According to PBEsol, the (111) diamond-cubic Ge surface (Fd-3m, #227) (16.4-Å-thick slab passivated with hydrogen) has an electron affinity of 4.08 eV.